r2SCAN+rVV10 run on rhombohedral Y2ZnAs2Se (space group #160) finished: mass per unit volume = 5.24 g/cm3, E_coh per atom = 4.47 eV per atom
r²SCAN run on hexagonal TiW4Ir3 (space group #187) finished: mass per unit volume = 18.64 g/cm3, E_coh per atom = 7.34 eV per atom, N(EF) = 0.672 per eV per atom
r2SCAN+U run on triclinic NaNiMn12Fe3W6O36 (space group #1) finished: mass per unit volume = 6.13 g/cm3, energy above the convex hull of competing phases = 82 meV/atom
r²SCAN run on trigonal Sn3Si3Bi (space group #143) finished: mass per unit volume = 5.22 g/cm3, energy above the convex hull of competing phases = 69 meV/atom, E_coh per atom = 3.66 eV per atom, N(EF) = 0.07 per eV per atom